Calculated properties

[PBE] WTe2, free-standing 2D crystal, +4% uniaxial strain in its plane, at right angles to a shortest lattice vector, other dimensions held (remark: doubtful): energy difference ΔE with respect to the unstrained lattice = 19.70 meV atom⁻¹
[PET-MAD-S 1.6 (machine-learned potential)] gamma-CuBr [F-43m], +0.8% uniaxial strain along [110]: energy difference ΔE with respect to the unstrained lattice = 0.135 meV atom⁻¹, uniaxial tensile stress (negative in compression) = 0.251 GPa
[PET-MAD-S 1.6 (machine-learned potential)] ZrOs2 [P63/mmc], -2.4% biaxial strain in the (0001) plane: energy difference ΔE with respect to the unstrained lattice = 29.42 meV atom⁻¹, mean in-plane stress (negative in compression) = -11.82 GPa
[rigid-ion Morse (force field)] MgZn2O3 [C2/m], -0.8% uniaxial strain along [100]: energy difference ΔE with respect to the unstrained lattice = 0.529 meV atom⁻¹, uniaxial tensile stress (negative in compression) = -2.285 GPa
[BLYP] tetragonal SrZrO3 [I4/mcm], +0.8% uniaxial strain along [001]: energy difference ΔE with respect to the unstrained lattice = 0.762 meV atom⁻¹, uniaxial tensile stress (negative in compression) = 2.052 GPa
[rigid-ion Morse (force field)] CaCoSi2O6 [C2/c], -1% uniaxial strain along [010]: energy difference ΔE with respect to the unstrained lattice = 0.461 meV atom⁻¹, uniaxial tensile stress (negative in compression) = -1.317 GPa
[PBE+D3(BJ)] ZrHf2S4Se2 [P3m1], -1% biaxial strain in the (0001) plane: energy difference ΔE with respect to the unstrained lattice = 2.440 meV atom⁻¹, mean in-plane stress (negative in compression) = -1.634 GPa
[MACE-MPA-0 (machine-learned potential)] Ga3SbS4 [I4/mmm], -4.5% biaxial strain in the (001) plane, other dimensions held: energy difference ΔE with respect to the unstrained lattice = 44.03 meV atom⁻¹, mean in-plane stress (negative in compression) = -8.130 GPa
[PBEsol] Ba2SnTiO6 [Fm-3m], -2% uniaxial strain along [001]: energy difference ΔE with respect to the unstrained lattice = 4.466 meV atom⁻¹, uniaxial tensile stress (negative in compression) = -5.298 GPa
[MACE-MPA-0 (machine-learned potential)] Rb3Cl2Br [P-6m2], +1.2% uniaxial strain along [0001]: energy difference ΔE with respect to the unstrained lattice = 0.511 meV atom⁻¹, uniaxial tensile stress (negative in compression) = 0.351 GPa
[r2SCAN] TaNbRu6 [P4/mmm], -0.75% uniaxial strain along [100] (remark: doubtful): energy difference ΔE with respect to the unstrained lattice = 0.731 meV atom⁻¹
[PET-OMat-S (machine-learned potential)] Ti2PtPdSi2 [Pmn21], -1.2% uniaxial strain along [001]: energy difference ΔE with respect to the unstrained lattice = 1.700 meV atom⁻¹, uniaxial tensile stress (negative in compression) = -3.037 GPa
[Tersoff (force field)] Ge7Si [Pmm2], +3% biaxial strain in the (100) plane: energy difference ΔE with respect to the unstrained lattice = 20.94 meV atom⁻¹, mean in-plane stress (negative in compression) = 4.770 GPa
[LDA] Al4PAs3 [R3m], +3% biaxial strain in the (0001) plane: energy difference ΔE with respect to the unstrained lattice = 20.50 meV atom⁻¹, mean in-plane stress (negative in compression) = 4.764 GPa
[rigid-ion Morse (force field)] BaSrZr2O6 [Amm2], +1% uniaxial strain along [001] (remark: doubtful): energy difference ΔE with respect to the unstrained lattice = 1.035 meV atom⁻¹, uniaxial tensile stress (negative in compression) = 2.274 GPa
[rigid-ion Morse (force field)] Mg2TiSiO6 [R3], -2.4% uniaxial strain along [11-20]: energy difference ΔE with respect to the unstrained lattice = 4.853 meV atom⁻¹, uniaxial tensile stress (negative in compression) = -6.717 GPa
[GFN1-xTB (tight binding)] wurtzite InP, +0.8% uniaxial strain along [1-100]: energy difference ΔE with respect to the unstrained lattice = 0.386 meV atom⁻¹, uniaxial tensile stress (negative in compression) = 0.584 GPa
[PBEsol] HfWO5 [Pm], +4.5% biaxial strain in the (100) plane, other dimensions held: energy difference ΔE with respect to the unstrained lattice = 54.18 meV atom⁻¹, mean in-plane stress (negative in compression) = 13.96 GPa
[PBEsol] Sc3YIn2Ga3N9 [P31m], -2% uniaxial strain along [1-100]: energy difference ΔE with respect to the unstrained lattice = 3.823 meV atom⁻¹, uniaxial tensile stress (negative in compression) = -5.551 GPa
[LDA] GeSb2Se4, free-standing 2D crystal, +2% biaxial strain in its plane: energy difference ΔE with respect to the unstrained lattice = 6.022 meV atom⁻¹, mean in-plane 2D stress (positive = tensile) = 2.391 N/m
[MACE-MPA-0+D3(BJ) (machine-learned potential)] MgZn5O6 [Cm], -2.25% biaxial strain in the (001) plane, other dimensions held: energy difference ΔE with respect to the unstrained lattice = 12.13 meV atom⁻¹, mean in-plane stress (negative in compression) = -7.457 GPa
[rigid-ion Morse (force field)] wadsleyite (Mg2SiO4) [Imma], -1% uniaxial strain along [001]: energy difference ΔE with respect to the unstrained lattice = 0.554 meV atom⁻¹, uniaxial tensile stress (negative in compression) = -1.821 GPa
[PET-OMat-S (machine-learned potential)] CoNiAu2Sn4 [P2/m], +2% biaxial strain in the (100) plane: energy difference ΔE with respect to the unstrained lattice = 7.276 meV atom⁻¹, mean in-plane stress (negative in compression) = 2.866 GPa
[MACE-MPA-0+D3(BJ) (machine-learned potential)] rock-salt ScN [Fm-3m], +3% uniaxial strain along [001]: energy difference ΔE with respect to the unstrained lattice = 11.04 meV atom⁻¹, uniaxial tensile stress (negative in compression) = 9.988 GPa